Computed values

When vanadium-site Ru in scandium vanadate (ScVO4) (C2/c) (1/4 substitution) is calculated with DFT (PBEsol), the total magnetic moment per cell is 1 μB and the maximum site-projected spin moment is 0.413 μB.